Computed values

At the HSE06-D3(BJ)//r2SCAN+rVV10 with a CCSD(T) cluster correction level, the etch step (*O)3Si(CH3) + HCl(g) → (*O)3SiCl + CH4(g) (HCl replacing CH3) on hydroxylated α-cristobalite SiO₂(101) (4.9 OH/nm², single silanols) (1.63 nm² cell) (remark: not checked against measurements) shows an E_ads of the reactant (negative if bound) of -0.39 eV, a ΣE(isolated products) − ΣE(isolated reactants) of -0.85 eV, an E(adsorbed products) − E(separated reactants) of -1.00 eV and a desorption energy of the gas-phase product of 0.15 eV.
At the r2SCAN+rVV10 level, the reaction SiHCl3(g) → SiHCl2* + Cl* (dissociative adsorption; SiHCl2 goes to the Ge atom and Cl to the Si atom) at neighbouring atoms of two dimers in one row (bare Si and bare Ge) on H/Si(001)-(2×1), H-covered everywhere but the reaction site (2.36 nm² cell) (remark: not checked against measurements) shows a reactant adsorption energy (negative if bound) of -0.40 eV and an E_rxn (product vs. separated reactants) of -2.30 eV.
At the r2SCAN+rVV10 level, the reaction SiHCl3(g) → SiHCl2* + Cl* (dissociative adsorption; the two halves go to the two atoms of one dimer) at whichever two nearby dimer atoms give the lowest path (bare Si and bare Si) on clean Si(001)-(2×1) surface, ε_xx = ε_yy = −1.5% (2.29 nm² cell) (remark: not checked against measurements) shows a reactant adsorption energy (negative if bound) of -0.41 eV and an E_rxn (product vs. separated reactants) of -2.42 eV.
At the rev-vdW-DF2//r2SCAN+rVV10 level, the reaction SiH4(g) + Cl* → H* + SiH3Cl(g) (exchange with a surface group; the two bonds swap partners) at a surface Ge atom on Cl-covered Ge(111) (1.25 nm² cell) (remark: not checked against measurements) shows a reactant adsorption energy (negative if bound) of -0.13 eV, an energy change on going from the separated reactants to the separated products of -0.20 eV, a reaction energy to the adsorbed product state, referenced to the separated reactants, before desorption of -0.42 eV and a desorption energy of the gaseous product of 0.22 eV.